First-principles data

an isolated pair of neutral N and Ta atoms, lowest electronic state found by scalar-relativistic r2SCAN -> HOMO level at 0.2 Å separation -6.20 eV, HOMO level at 0.25 Å separation -6.41 eV, HOMO level at 0.3 Å separation -5.38 eV, HOMO level at 0.35 Å separation -4.02 eV, HOMO level at 0.4 Å separation -3.09 eV, HOMO level at 0.45 Å separation -2.60 eV
isolated neutral H–Bi atom pair, lowest-energy electronic solution found by scalar-relativistic r2SCAN -> HOMO level at 0.7 Å separation -5.85 eV, HOMO level at 0.8 Å separation -6.08 eV, HOMO level at 0.9 Å separation -5.91 eV, HOMO level at 1 Å separation -5.78 eV, HOMO level at 1.1 Å separation -5.67 eV, HOMO level at 1.2 Å separation -5.60 eV
isolated neutral Ti–W atom pair, lowest-energy electronic solution found by scalar-relativistic r2SCAN -> HOMO level at 1.3 Å separation -3.23 eV, HOMO level at 1.4 Å separation -2.80 eV, HOMO level at 1.5 Å separation -3.50 eV, HOMO level at 1.6 Å separation -3.53 eV, HOMO level at 1.8 Å separation -3.86 eV, HOMO level at 2 Å separation -3.72 eV
isolated neutral Ge–W atom pair, lowest-energy electronic solution found by scalar-relativistic r2SCAN -> HOMO level at 0.8 Å separation -5.20 eV, HOMO level at 0.9 Å separation -4.46 eV, HOMO level at 1 Å separation -3.85 eV, HOMO level at 1.1 Å separation -4.72 eV, HOMO level at 1.2 Å separation -3.97 eV, HOMO level at 1.3 Å separation -4.22 eV
isolated neutral Cr–Pb atom pair, lowest-energy electronic solution found by scalar-relativistic r2SCAN -> HOMO level at 0.3 Å separation -2.59 eV, HOMO level at 0.35 Å separation -3.50 eV, HOMO level at 0.4 Å separation -4.42 eV, HOMO level at 0.45 Å separation -4.67 eV, HOMO level at 0.5 Å separation -4.83 eV, HOMO level at 0.6 Å separation -5.00 eV
isolated neutral V–Re atom pair, lowest-energy electronic solution found by scalar-relativistic r2SCAN -> HOMO level at 1.3 Å separation -3.82 eV, HOMO level at 1.4 Å separation -3.99 eV, HOMO level at 1.5 Å separation -4.23 eV, HOMO level at 1.6 Å separation -4.50 eV, HOMO level at 1.8 Å separation -4.06 eV
isolated neutral P–In atom pair, lowest-energy electronic solution found by scalar-relativistic r2SCAN -> HOMO level at 2 Å separation -5.48 eV, HOMO level at 2.2 Å separation -5.13 eV
isolated neutral Tc–W atom pair, lowest-energy electronic solution found by scalar-relativistic r2SCAN -> HOMO level at 0.35 Å separation -4.06 eV, HOMO level at 0.4 Å separation -3.33 eV, HOMO level at 0.45 Å separation -2.89 eV, HOMO level at 0.5 Å separation -3.26 eV, HOMO level at 0.6 Å separation -3.28 eV, HOMO level at 0.7 Å separation -3.68 eV
isolated neutral N–Na atom pair, lowest-energy electronic solution found by scalar-relativistic r2SCAN -> HOMO level at 0.07 Å separation -9.80 eV, HOMO level at 0.1 Å separation -9.45 eV, HOMO level at 0.125 Å separation -9.32 eV, HOMO level at 0.15 Å separation -9.24 eV, HOMO level at 0.2 Å separation -9.07 eV, HOMO level at 0.25 Å separation -5.89 eV
an isolated pair of neutral Al and Rb atoms, lowest electronic state found by scalar-relativistic r2SCAN -> HOMO level at 0.5 Å separation -2.34 eV, HOMO level at 0.6 Å separation -2.86 eV, HOMO level at 0.7 Å separation -3.80 eV, HOMO level at 0.8 Å separation -3.18 eV, HOMO level at 0.9 Å separation -3.09 eV, HOMO level at 1 Å separation -3.19 eV
an isolated pair of neutral Nb and Os atoms, lowest electronic state found by scalar-relativistic r2SCAN -> HOMO level at 1.4 Å separation -3.45 eV, HOMO level at 1.5 Å separation -3.52 eV, HOMO level at 1.6 Å separation -3.59 eV, HOMO level at 1.8 Å separation -3.64 eV, HOMO level at 2 Å separation -3.74 eV
isolated neutral Al–Ta atom pair, lowest-energy electronic solution found by scalar-relativistic r2SCAN -> HOMO level at 1.2 Å separation -3.49 eV, HOMO level at 1.3 Å separation -4.05 eV, HOMO level at 1.4 Å separation -4.15 eV, HOMO level at 1.5 Å separation -4.25 eV, HOMO level at 1.6 Å separation -4.21 eV, HOMO level at 1.8 Å separation -4.10 eV